Calculated properties

According to DFT (PBEsol), YCuTi2O6 (Pmn21) (remark: doubtful) has an effective mass of electrons of 2.45 mₑ.